Simulation summary

Crystal & Symmetry & Case & Functional & Remark & Result \\
\hline
a-In–Ga–Zn–O with cation ratio In:Ga:Zn = 1:3:2 & - & Ga atom (bonded to 4 O; 3.48 Å from the defect) at interstitial H (charge -1; as H on metal; nearest metals In at 1.8 Å, In at 2.3 Å, Ga at 2.4 Å, Ga at 2.7 Å and Ga at 3.1 Å) & LAK on r2SCAN geometries & such values missed their lab check; a learned potential made the glass; usually not the lowest form at this charge; includes a lasting rearrangement of the glass & ⁷¹Ga NMR quadrupolar coupling parameter C_Q -12.4 MHz \\
a-Zr2Al2O7 & - & reaction Zr-O + HCl → Zr-Cl + H-O of one molecule with one Zr-O bond, lowest-lying among such bonds considered & rev-vdW-DF2 on r2SCAN+rVV10 geometries & the same calculation in r2SCAN+rVV10 missed its lab check on reaction energies; a learned potential made the glass; the search is unsure in glasses with a metal; the attacked bond doesn't fully break & net reaction energy E_rxn (reference: molecule in vacuum and empty glass matrix, negative values favorable) 0.01 eV \\
amorphous In-Ga-O with In:Ga = 1:2 & - & O atom (bonded to 1 In and 2 Ga; 2.90 Å from the defect) at interstitial H (charge -1; as H on metal; nearest metals Ga at 1.5 Å, Ga at 2.8 Å, Ga at 3.0 Å, Ga at 3.3 Å and In at 3.4 Å) & LAK on r2SCAN geometries & such values missed their lab check; a learned potential made the glass; usually not the lowest form at this charge & ¹⁷O quadrupole coupling constant (C_Q) 4.58 MHz \\
ZrO2 & P42/nmc & Ni on Zr's site & DD-RSH-CAM & - & Ni–O nearest-neighbour bond length for charge +1 1.86 angstrom; distance of the Ni atom from the lattice site, charge +1 0.26 angstrom \\
aqueous-phase attack of the HF2⁻ ion that cleaves the Si–N bond of SiF3-NHSiH3 (a cluster representing silicon nitride) & - & 4 additional explicit water molecules, 1 M etchant, associative mechanism & LC-ωPBE-D3(BJ)/SMD//B3LYP-D4 & this method missed its lab check & free energy of the pre-reaction complex with respect to the isolated reactants at 25 °C 25.3 kJ/mol; Gibbs energy change from the separated reactants to the first intermediate (adduct) at 25 °C -18.1 kJ/mol; relative free energy at 25 °C of the adduct formed as the second intermediate, with the sum of the isolated reactants set to zero -4.9 kJ/mol; Gibbs free energy of the third intermediate (adduct) relative to the separated reactants at 25 °C -55.9 kJ/mol; Gibbs free energy of TS4 (Si–N cleavage and H transfer) relative to the separated reactants at 25 °C -24.0 kJ/mol; ΔGPC relative to isolated reactants (T = 25 °C) -67.5 kJ/mol \\
porous organosilicate glass (SiCOH) with two methyl groups to three Si (modelled as Si27C18O45H54) & - & reaction Si-O + H2S → Si-SH + H-O of one molecule with one Si-O bond, at one 1.63 Å bond picked as typical, with the attacked Si bonded to 3 O and 1 C, and the leaving O to 2 Si at an angle of 143° to the bond & r2SCAN+rVV10 & barely checked against measurements; the glass is a bond-switching model; probably about 0.2 eV too low, to judge by coupled cluster on molecules & E(TS) − E(free molecule) − E(empty glass) 1.98 eV; E_act with respect to the molecule's most favorable state next to the bond 2.33 eV \\
α-PdCl2 (110) surface & - & reaction Pd* + 2 Cl* + CH3CN(g) → Pd vacancy + PdCl2(CH3CN)(g) at a top Pd atom (originally bonded to 4 Cl), lateral cell area of 1.55 nm² & HSE06-D3(BJ)//r2SCAN+rVV10 & not checked against measurements & total reaction energy per atom removed 4.25 eV \\
GaSb:S (F-43m, [S] = 1.1×10²¹ cm⁻³, 6.25% of the Sb sublattice) & - & ordered neutral dopants, r2SCAN+rVV10 lattice parameters of the pristine host, spin-orbit coupling neglected & TASK on r2SCAN geometries & not checked against measurements & L-valley offset from the conduction band edge in the undoped material 0.225 eV; doping-induced shift of the L valley relative to the conduction band edge 0.283 eV; Ec(0.81 ΓX) − E_CBM in the undoped host 0.683 eV \\